Simulation summary

Formula, System, Theory, Remark, ¹⁷O C_Q [MHz], Electric field gradient asymmetry parameter
low-density a-InGaZnO4 (ρ = 4.75 g/cm³), "O atom (neighbours Ga at 1.81 Å (which has 3 O), Ga at 1.91 Å (4 O), In at 2.22 Å (5 O); 3.14 Å from the defect) at an O vacancy (charge +2; the missing O was bonded to 1 In and 1 Ga; nearest metals In at 2.4 Å, Ga at 2.5 Å, In at 3.0 Å, Ga at 3.3 Å and Zn at 3.3 Å)", r2SCAN meta-GGA, such values missed their lab check; a learned potential made the glass; includes a lasting rearrangement of the glass, 5.02, 0.52